DFT results

β-Ga2O3 (space group C2/m) doped with 1.6×10²¹ cm⁻³ I (2.78% substitution on the O sublattice), periodic array of neutral dopants, site beside 3 Ga (1 of them tetrahedral), at the undoped r2SCAN lattice, no spin-orbit coupling
functional: HSE06 on r2SCAN geometries
remark: not checked against measurements; forms that distort the whole host were lower
calculated mean energy of the lowest impurity band in the gap (above the valence band edge): 0.77 eV
calculated bottom of the lowest impurity band in the gap (above the valence band edge): 0.62 eV
calculated top of the lowest impurity band in the gap (above the valence band edge): 1.03 eV
filling of the lowest impurity band in the gap: 100 %
share on I of the lowest impurity band in the gap: 40 %
share on I's neighbors of the lowest impurity band in the gap: 6 %

heavily doped InGaZnO4 (R3m) in which 3.1×10²¹ selenium atoms per cm³ replace 6.25% of the oxygen atoms, crystal with Ga and Zn in separate layers, periodic array of neutral dopants, site beside 1 Ga and 3 Zn, at the undoped r2SCAN lattice, site symmetry 3m, no spin-orbit coupling
functional: TASK on r2SCAN geometries
remark: not checked against measurements; another form is close in energy, and other methods may prefer it; the valence band edge is ill-defined
calculated mean energy of the lowest impurity band in the gap (above the valence band edge): 0.15 eV
calculated bottom of the lowest impurity band in the gap (above the valence band edge): -0.01 eV
calculated top of the lowest impurity band in the gap (above the valence band edge): 0.65 eV
filling of the lowest impurity band in the gap: 100 %
share on Se of the lowest impurity band in the gap: 30 %
share on Se's neighbors of the lowest impurity band in the gap: 19 %

germanium-doped 4H-SiC (P6_3mc) containing 3.0×10²¹ cm⁻³ of substitutional Ge_C (6.25% of that sublattice), periodically repeated neutral dopants, h site coordinated by 4 Si, r2SCAN lattice constants of the pristine host, site symmetry 3m, no SOC
functional: LAK on r2SCAN geometries
remark: not checked against measurements; another form is close in energy, and other methods may prefer it; the valence band edge is ill-defined
calculated mean energy of the lowest impurity band in the gap (above the valence band edge): 0.23 eV
calculated bottom of the lowest impurity band in the gap (above the valence band edge): -0.16 eV
calculated top of the lowest impurity band in the gap (above the valence band edge): 1.56 eV
filling of the lowest impurity band in the gap: 100 %
share on Ge of the lowest impurity band in the gap: 30 %
share on Ge's neighbors of the lowest impurity band in the gap: 22 %

In-doped 3C-SiC (F-43m) with 6.25% of the C sites substituted (3.0×10²¹ cm⁻³), periodic neutral impurities, r2SCAN lattice of the undoped host, spin-orbit coupling neglected
functional: TASK on r2SCAN geometries
remark: not checked against measurements; the valence band edge is ill-defined
calculated mean energy of the lowest impurity band in the gap (above the valence band edge): 1.22 eV
calculated bottom of the lowest impurity band in the gap (above the valence band edge): 0.99 eV
calculated top of the lowest impurity band in the gap (above the valence band edge): 1.74 eV
filling of the lowest impurity band in the gap: 100 %
share on In of the lowest impurity band in the gap: 31 %
share on In's neighbors of the lowest impurity band in the gap: 26 %